Simulation summary

[rev-vdW-DF2] reaction 2 Ru(CO)5(g) + 3 SiH4(g) → Ru2Si3(s) + 10 CO(g) + 6 H2(g) (remark: this method missed its lab check, putting depositions too far uphill): electronic reaction energy = 3.23 eV, reaction free energy with each gas at 1 bar (200 °C) = -4.14 eV, reaction free energy with each gas at 1 bar (300 °C) = -5.53 eV, reaction free energy with each gas at 1 bar (400 °C) = -6.92 eV
[HSE] α-quartz SiO2, P substituting for Si: distance from the P atom to its nearest neighbour, O (charge +1) = 1.52 Å, displacement of the P atom from the lattice site (charge +1) = 0.05 Å, distance from the P atom to its nearest neighbour, O (charge -1) = 1.59 Å, displacement of the P atom from the lattice site (charge -1) = 0.23 Å
[RPBE//rev-vdW-DF2] adsorbed acetylacetonato complex Rh(C2H4)(acac) on Rh(111), acac: acetylacetonate (remark: the same calculation in rev-vdW-DF2 missed its lab check): formation energy (against Rh(s), CH4(g), H2O(g) and H2(g)) = 9.63 eV
[LAK on r2SCAN geometries] amorphous phase of In-Ga-Zn-O with 2:1:1 cation stoichiometry, In atom (bonded to 6 O at 2.05 to 2.55 Å), quenched, defect-free, sample ID 4 (remark: such values missed their lab check, which had only other elements; a learned potential made the glass; the sign means little, as η is near 1): quadrupole coupling C_Q of ¹¹⁵In = -219 MHz
[PBEsol on HSE06 geometries] wurtzite ZnO (P6_3mc), Cu substituting for Zn adjacent to a Zn-site vacancy, charge 0, spin 3/2, about C1 symmetry, nucleus: Cu with 4 O at 1.82 to 1.94 Å, part of the defect and with the most spin (remark: another electronic state than HSE06's; sensitive to the k-mesh): net spin on the atom (in its Voronoi cell) = 0.795 electrons
[r²SCAN] Σ5 (430)/(100)[001] asymmetric tilt grain boundary in fluorite NiSi2 (remark: not checked against measurements): grain boundary energy = 1.066 J/m², excess volume per area = 0.34 Å
[r2SCAN-D4//ωB97X-D3(BJ)] dissociative (e,2e) reaction of gas-phase SiHClBr leading to neutral SiHBr and the Cl⁺ ion (remark: not checked against measurements): thermochemical threshold energy at 0 K = 16.68 eV
[LAK on r2SCAN geometries] amorphous phase of InGaZnO4 (270 K/ps quench), In atom (bonded to 6 O; to 5 O without the defect; 3.20 Å from the defect) at an O vacancy holding two H (charge +2; as one H on metal and a hydroxyl; the missing O was bonded to 3 Zn; nearest metals Zn at 1.8 Å, Zn at 2.2 Å, Zn at 2.5 Å, Zn at 3.2 Å and In at 3.7 Å) (remark: such values missed their lab check, which had only other elements; a learned potential made the glass): quadrupole coupling C_Q of ¹¹⁵In = -187 MHz
[r2SCAN on r2SCAN+rVV10 geometries] organosilicate glass (SiCOH) with two methyl groups to three Si (modelled as Si27C18O45H54), reaction Si-O + CH3OH → Si-OCH3 + H-O of one molecule with one Si-O bond, at one 1.62 Å bond picked as typical, with the attacked Si bonded to 3 O and 1 C, and the leaving O to 2 Si at an angle of 150° to the bond (remark: barely checked against measurements; the glass is a bond-switching model; probably about 0.2 eV too low, to judge by coupled cluster on molecules): transition-state energy (relative to the free gas and the empty glass) = 1.59 eV, activation barrier (from the molecule's lowest state beside the bond) = 1.72 eV
[HSE06-D3//r2SCAN+rVV10] tricarbonyl(2,3-dimethylbutadiene)ruthenium adsorbed on Si(100)-(2×1), with one Cl on each dimer atom, not dissociated, surface concentration 0.85E14 cm-2 (remark: not checked against measurements): adsorption energy (negative if bound) = -0.56 eV
[r2SCAN ΔSCF on r2SCAN+rVV10 geometries] Ir(111) surface with a 1/4 ML (2×2) oxygen overlayer in fcc hollow sites, C atom (in C6H5CoO; bonded to O and Co, and to 3 Ir of the surface) of reacted CoCp(CO)2 (split into C6H5CoO (on Ir) and CO (on Ir)), at a coverage of 0.98/nm² (remark: not checked against measurements; other products may be lower): core-level C 1s binding-energy shift (relative to C bonded to O and Co in gaseous CoCp(CO)2, after adding the adsorbate-free surface's work function) = -1.52 eV, initial-state part of the C 1s shift (relative to C bonded to O and Co in gaseous CoCp(CO)2, after adding the adsorbate-free surface's work function) = 1.72 eV, final-state (screening) part of the C 1s shift (relative to C bonded to O and Co in gaseous CoCp(CO)2, after adding the adsorbate-free surface's work function) = -3.24 eV
[optB88-vdW//r2SCAN+rVV10] bare Cu(111), full inhibitor layer of acetic acid (bound by AcOH → C2H3O2* + ½ H2), 1.48 nm² cell, 6.7 molecules per nm² (remark: r2SCAN+rVV10 missed its lab check on layers' densities and losses): mean reaction energy per molecule = -0.72 eV, reaction energy of putting back the most weakly held molecule = -0.71 eV